When MgPd2Zn [P4/mmm, #123] is calculated with PET-OMat-S (machine-learned potential), the cell volume per atom is 15 Å^3/atom.

We ran PET-OMat-S (machine-learned potential) on HfZrNi2Ge2 [Pmn21] and found that its cell volume per atom is 16 Å^3/atom.

We ran PBEsol on Y2PtIn [P4/mmm, #123] and found that its cell volume per atom is 23 Å^3/atom.

We ran r²SCAN on CeAu2Ge2 [Fmmm, #69] (remark: doubtful) and found that its cell volume per atom is 21 Å^3/atom.

When Ti6Mo2Al3Co [Cmmm, #65] is calculated with PET-OMat-S (machine-learned potential), the cell volume per atom is 16 Å^3/atom.

When Ba3SrCa2O6 [P-62m] is calculated with r²SCAN, the cell volume per atom is 18 Å^3/atom.

We ran WC on Cs3KTe2Cl8I4 [P-4m2] and found that its cell volume per atom is 36 Å^3/atom.

When ScZr3O [Pm-3m] is calculated with r²SCAN, the cell volume per atom is 19 Å^3/atom.